Crystal  Symmetry  Case  Method  Result
K4H2ClBr  P2/m  under an applied pressure of 6 GPa  r2SCAN meta-GGA  first-shell K bond distance (max.) 3.020 Å; volume strain ε_V -21.95 %
LiNaK2SSe  Pmm2  -  r2SCAN meta-GGA  first-shell K bond distance (max.) 3.486 Å
Na6K3As2P  Immm  -  HSE06 hybrid DFT  first-shell K bond distance (max.) 3.193 Å
Li2KF3  Immm  (010) in-plane biaxial strain of +0.8%  HSE06 hybrid DFT  first-shell K bond distance (max.) 3.502 Å; out-of-plane strain normal to (010) -0.757 %
BiLi4K2Sb  Pmm2  uniaxially strained by -2.25% along [001]  HSE06 hybrid DFT  first-shell K bond distance (max.) 3.877 Å; average lateral strain 0.626 %